Simulation summary

MgCd2SeSTe (Cm), +2% biaxial strain in the (001) plane by vdW-DF2 -> volume 32.1 Å3/atom